DFT results

gaseous CFBr2I⁺, doublet, cation of: dibromofluoroiodomethane by ωB97X-D3(BJ) -> widest Br–C–F angle 113 °, Br-C-I bond angle (min.) 90 °, widest Br–C–I angle 115 °, angle F-C-I 111 °